bare Ru(0001), surface Ru atom (bonded to H and 9 Ru, and to Si of the adsorbate; 0.1 Å above the adsorbate-free surface's top heavy atom; one of 2 alike) beside reacted SiH2(NEt2)2 (split into C8H20N2Si (on Ru) and 2 × H (on Ru)), coverage 0.63 per nm²
functional: r²SCAN+rVV10
remark: other products may be lower
ruthenium–hydrogen bond length: 1.81 Å
smallest bond length d(Ru–Ru): 2.63 Å
maximum Ru–Ru bond length: 2.77 Å
interatomic distance of the Ru-Si bond (substrate to adsorbate): 2.36 Å

gaseous V(SiH3)3, name: tris(silyl)vanadium
functional: r²SCAN-D4//ωB97X-D3(BJ)
remark: not checked against measurements
vertical IP: 7.06 eV
adiabatic ionization energy (AIE) including structural rearrangement of the cation: 5.85 eV
EA_v: 1.24 eV
adiabatic electron affinity (AEA): 2.43 eV
vertical photodetachment energy of the anion: 3.00 eV